[ωB97M-V/SMD//B3LYP-D4 with no outer waters] [ZrCl(H2O)7]³⁺(aq), triangular dodecahedral, 2S+1 = 1: partial charge on Zr from IAO population analysis = 1.76 e, intrinsic atomic orbital (IAO) partial charge of the Cl ligand = -0.45 e, average intrinsic atomic orbital (IAO) charge per coordinated water molecule = 0.24 e, charge of the most positive hydrogen atom in the intrinsic atomic orbital basis = 0.458 e
[ωB97M-V/SMD//B3LYP-D4 with no outer waters] aqueous [Zr(HPO4)(OH)2(H2O)3], pentagonal bipyramidal, singlet, ligand bound by 2 phosphoryl O, protonated at phosphoryl O; ligand, in any protonation state: phosphate: partial charge on Zr from IAO population analysis = 1.72 e, HPO4 ligand group charge from intrinsic atomic orbital analysis = -1.35 e, average intrinsic atomic orbital (IAO) charge per coordinated water molecule = 0.18 e, average OH ligand charge (IAO) = -0.46 e, charge of the most positive hydrogen atom in the intrinsic atomic orbital basis = 0.443 e
[ωB97M-V/SMD//B3LYP-D4 with no outer waters] uncharged aqueous species [ZrF4(H2O)4], triangular dodecahedral, 2S+1 = 1: partial charge on Zr from IAO population analysis = 1.85 e, average IAO charge per F ligand = -0.61 e, average intrinsic atomic orbital (IAO) charge per coordinated water molecule = 0.15 e, charge of the most positive hydrogen atom in the intrinsic atomic orbital basis = 0.429 e
[ωB97M-V/SMD//B3LYP-D4 with no outer waters] uncharged aqueous species [Zr(C2H5O7P2)(OH)(H2O)4], dodecahedral, singlet, ligand bound by 3 phosphoryl O, protonated at alcohol O and phosphoryl O; ligand, in any protonation state: 1-hydroxyethane-1,1-diphosphonate: partial charge on Zr from IAO population analysis = 1.72 e, intrinsic atomic orbital charge on the 1-hydroxyethane-1,1-diphosphonate ligand = -1.97 e, partial charge on the hydroxide ligand from intrinsic atomic orbital analysis = -0.45 e, average intrinsic atomic orbital (IAO) charge per coordinated water molecule = 0.17 e, charge of the most positive hydrogen atom in the intrinsic atomic orbital basis = 0.438 e
[ωB97M-V/SMD//B3LYP-D4 with no outer waters] [ZrCl(OH)4(H2O)]⁻ anion in water, distorted octahedral singlet complex: partial charge on Zr from IAO population analysis = 1.61 e, intrinsic atomic orbital (IAO) partial charge of the Cl ligand = -0.68 e, average OH ligand charge (IAO) = -0.52 e, q_IAO(H2O ligand) = 0.14 e, charge of the most positive hydrogen atom in the intrinsic atomic orbital basis = 0.430 e
[ωB97M-V/SMD//B3LYP-D4 with no outer waters] uncharged aqueous species [Zr(C2H3O2)(OH)3(H2O)2], distorted octahedral, singlet, ligand bound by 1 carboxyl O; ligand, in any protonation state: acetate: partial charge on Zr from IAO population analysis = 1.72 e, intrinsic atomic orbital charge on the acetate ligand = -0.58 e, average intrinsic atomic orbital (IAO) charge per coordinated water molecule = 0.12 e, average OH ligand charge (IAO) = -0.46 e, charge of the most positive hydrogen atom in the intrinsic atomic orbital basis = 0.437 e
[ωB97M-V/SMD//B3LYP-D4 with no outer waters] aqueous [Zr(C3H2O4)2(H2O)4], square antiprismatic, singlet, ligand bound by 4 carboxyl O; ligand, in any protonation state: malonate: partial charge on Zr from IAO population analysis = 1.76 e, mean intrinsic atomic orbital charge per malonate ligand = -1.26 e, average intrinsic atomic orbital (IAO) charge per coordinated water molecule = 0.19 e, charge of the most positive hydrogen atom in the intrinsic atomic orbital basis = 0.441 e